DFT results

Formula & Case & Functional & Remark & Mixing energy relative to isostructural ZrTiSeS$_5$ and ZrTiSeO$_5$ sheets [meV atom⁻¹] \\
\hline
O$_3$S$_2$SeTiZr & 2D sheet & DFT (LDA) & doubtful: it includes the strain energy of another functional's geometry & 182.3 \\